With DFT (LDA), we obtain for cubic CaYAgIn (F4̄3m, cubic) a near-Fermi-level density of states (DOS, window half-width ≈ 0.2 eV) of 0.580 states/eV per atom and a mean Fermi speed of 5.087 10⁵ m/s.

With DFT (r2SCAN), we obtain for hexagonal Ta₄InGeN₂ (P6̄m2, hexagonal) (keeping the V₄InGeN₂ lattice) a near-Fermi-level density of states (DOS, window half-width ≈ 0.2 eV) of 0.362 states/eV per atom.